MgBe2As2 in P-3m1 by r²SCAN+D4 (remark: without LO-TO splitting) => highest zone-center phonon frequency 492 cm-1
tetragonal TiVO₄ in P4̄2₁m, biaxially strained by +0.5% in the (001) plane by GGA-PBEsol => volume 10.1 Å³/atom
orthorhombic NaLaZr₂O₆ in Amm2 by r²SCAN+D3(BJ)-ATM (remark: without LO-TO splitting) => highest zone-center phonon frequency 774 cm-1
orthorhombic Pb₃S₂Se in Cmmm by GGA-PBE => lattice constant a 6.081 Å, lattice constant b 18.25 Å, lattice constant c 6.081 Å
ZrMoPBr in Pmm2 by GGA-PBE => calculated band gap 0.00 eV
w-BN in P63mc, -2.4% uniaxial strain along [1-100] by HSE06@PBE => calculated band gap 6.41 eV; vs expt.: unstrained BN (hexagonal, P63/mmc): band gap = 5.9 eV
FeSe in Fm-3m by r²SCAN+rVV10 (remark: not the ground state; doubtful: it includes the strain energy of another functional's geometry) => formation energy -0.02 eV/atom; vs expt.: FeSe (P4/nmm): formation enthalpy = -75.3 kJ/mol, or -0.39 eV/atom (298 K)
cubic Li₂TaNbO₆ in Fm3̄m by GW (G₀W₀@PBE) => calculated band gap 2.90 eV
tetragonal PbHg₃SeTe₃ in P4/mmm, at a pressure of 3 GPa by PET-OMAD-S (machine-learned potential) => volume 26.2 Å³/atom
rhombohedral PtCoOSe in R3m by GGA-PBEsol (remark: doubtful) => density of states within about 0.2 eV of the Fermi level 0.415 states/eV per atom
trigonal ordered In₀.₅Al₀.₅N in P3m1 by optB88-vdW => shear modulus (Hill average) 75.30 GPa, Young's modulus (Hill average) 193.5 GPa, elastic constant C11 249.3 GPa, elastic constant C12 98.08 GPa, elastic constant C13 83.68 GPa
orthorhombic silver ferrite in Cmcm, +3% strain along [100], no Poisson relaxation by vdW-DF-C09 => net magnetic moment 0.00 μB/atom
rhombohedral Li₃Ni₃TeO₈ in R3̄m, biaxially strained by -2.4% in the (0001) plane by SevenNet-0 (machine-learned potential) => energy relative to the unstrained cell 8.378 meV/atom, mean in-plane stress, positive in tension -5.771 GPa
rhombohedral Mg₂TiSiO₆ in R3 by GGA-PBEsol => volume 9.5 Å³/atom
cubic YFeNi₄Se₈ in F4̄3m, at a pressure of 3 GPa by GGA-PBEsol => density of states within about 0.4 eV of the Fermi level 0.706 states/eV per atom, spin polarisation near the Fermi level -19.02 %, largest spin moment on one atom 2.734 μB
monoclinic SbPN₂Cl₄ in Cm by PBE+D3(BJ) => formation energy -0.37 eV/atom